DFT results

When Zn4TeSSe2 (Cm) is calculated with PBEsol, the harmonic average of the effective mass of holes over crystal directions is 0.272 m0 and the E − E(Pm order, 62% unlike pairs) is -6.782 meV per atom.

We ran N12 on SrHfTeO6 (P312) and found that its elastic stiffness c33 is 96.95 GPa, its elastic stiffness c44 is 37.77 GPa, its polycrystalline Poisson's ratio ν (Hill average) is 0.293, its polycrystalline longitudinal sound velocity is 5.009 km/s, its polycrystalline transverse sound velocity is 2.709 km/s and its θD^el is 368.8 K.